{"formula": "cubic diamond (carbon)", "case": "(111) slab, H-terminated 16.4 Å slab", "xc": "LDA", "calculated band gap [eV]": 2.7, "measured": "bulk C (diamond, Fd-3m): band gap 5.47 eV (300 K)"}